Computed values

Task: estimate the rev-vdW-DF2 result for RuCl4 adsorbed on Zn-precovered Ru(0001) with 15.7 Zn atoms per nm² (1.02 nm² cell) (remark: this method missed its lab check on clean surfaces).
Answer: adsorption energy, with more negative values meaning stronger binding -3.79 eV

Q: What does r²SCAN+rVV10//rev-vdW-DF2 give for the H2/Al3Sc(111) adsorption system (Al/Sc-terminated, 8.6 CH3/nm² preadsorbed) (1.16 nm² cell) (remark: the same calculation in rev-vdW-DF2 missed its lab check on clean surfaces)?
A: The adsorption energy, with more negative values meaning stronger binding is -0.06 eV.